compound, space group, theory, remark, highest zone-center phonon [cm⁻¹]
Sc3BiN, "Pm-3m, No. 221", GGA-PBEsol, without LO-TO splitting, 460
V4Re3, "R-3m, No. 166", MACE-MPA-0 (machine-learned potential), without LO-TO splitting, 281